{"formula": "Sr2Zn4GaSi3", "sg": "P-4m2, no. 115", "xc": "r²SCAN", "states at the Fermi level per eV per atom of its element (Sr 4d)": 0.24, "states at the Fermi level per eV per atom of its element (Zn 3d)": 0.014, "states at the Fermi level per eV per atom of its element (Ga 4s)": 0.089, "states at the Fermi level per eV per atom of its element (Ga 4p)": 0.34, "states at the Fermi level per eV per atom of its element (Si 3p)": 0.32}
{"formula": "ordered Cu2In0.5Al0.5", "sg": "F-43m, no. 216", "xc": "r²SCAN", "states at the Fermi level per eV per atom of its element (Cu 3d)": 0.086, "states at the Fermi level per eV per atom of its element (In 5s)": 0.044, "states at the Fermi level per eV per atom of its element (In 5p)": 0.30, "states at the Fermi level per eV per atom of its element (Al 3p)": 0.28}
{"formula": "V4O7F5", "sg": "C2, no. 5", "xc": "r2SCAN+U", "states at the Fermi level per eV per atom of its element (V 3d)": 0.68, "states at the Fermi level per eV per atom of its element (O 2p)": 0.062, "states at the Fermi level per eV per atom of its element (F 2p)": 0.043}
{"formula": "SrLaMg4Pt2", "sg": "Amm2, no. 38", "xc": "r²SCAN", "states at the Fermi level per eV per atom of its element (Sr 4d)": 0.75, "states at the Fermi level per eV per atom of its element (La 5d)": 1.19, "states at the Fermi level per eV per atom of its element (La 4f)": 0.16, "states at the Fermi level per eV per atom of its element (Pt 5d)": 0.16}
{"formula": "ScZrB4", "sg": "P6/mmm, no. 191", "xc": "r²SCAN", "states at the Fermi level per eV per atom of its element (Sc 3d)": 0.53, "states at the Fermi level per eV per atom of its element (Zr 4d)": 0.48, "states at the Fermi level per eV per atom of its element (B 2p)": 0.086}
{"formula": "Ca2Au3Al4Si2", "sg": "Cmmm, no. 65", "xc": "r²SCAN", "states at the Fermi level per eV per atom of its element (Ca 3d)": 0.35, "states at the Fermi level per eV per atom of its element (Au 5d)": 0.069, "states at the Fermi level per eV per atom of its element (Al 3p)": 0.34, "states at the Fermi level per eV per atom of its element (Si 3p)": 0.31}
{"formula": "Mg6Rh5Ga", "sg": "Immm, no. 71", "xc": "r²SCAN", "states at the Fermi level per eV per atom of its element (Rh 4d)": 0.32, "states at the Fermi level per eV per atom of its element (Ga 4s)": 0.073, "states at the Fermi level per eV per atom of its element (Ga 4p)": 0.40}
{"formula": "SrLa3Co", "sg": "Cmmm", "xc": "r²SCAN", "states at the Fermi level per eV per atom of its element (Sr 4d)": 0.82, "states at the Fermi level per eV per atom of its element (La 5d)": 1.55, "states at the Fermi level per eV per atom of its element (La 4f)": 0.13, "states at the Fermi level per eV per atom of its element (Co 3d)": 0.42}
{"formula": "Ni9Ge4B2", "sg": "I-42m, no. 121", "xc": "r²SCAN", "states at the Fermi level per eV per atom of its element (Ni 3d)": 0.42, "states at the Fermi level per eV per atom of its element (Ge 4s)": 0.040, "states at the Fermi level per eV per atom of its element (Ge 4p)": 0.25, "states at the Fermi level per eV per atom of its element (B 2p)": 0.18}
{"formula": "Mg2MnAu8", "sg": "C2/m, no. 12", "xc": "r²SCAN", "states at the Fermi level per eV per atom of its element (Mn 3d)": 0.24, "states at the Fermi level per eV per atom of its element (Au 5d)": 0.060}
{"formula": "Ba2Ni3As4", "sg": "Fmmm, no. 69", "xc": "r²SCAN", "states at the Fermi level per eV per atom of its element (Ba 5d)": 0.28, "states at the Fermi level per eV per atom of its element (Ni 3d)": 0.71, "states at the Fermi level per eV per atom of its element (As 4s)": 0.010, "states at the Fermi level per eV per atom of its element (As 4p)": 0.42}
{"formula": "Ba3BiTe2O9", "sg": "P-3m1, no. 164", "xc": "r²SCAN", "states at the Fermi level per eV per atom of its element (Ba 5d)": 0.008, "states at the Fermi level per eV per atom of its element (Bi 6s)": 0.017, "states at the Fermi level per eV per atom of its element (Bi 6p)": 0.17, "states at the Fermi level per eV per atom of its element (Te 5s)": 0.17, "states at the Fermi level per eV per atom of its element (Te 5p)": 0.072, "states at the Fermi level per eV per atom of its element (O 2p)": 0.076}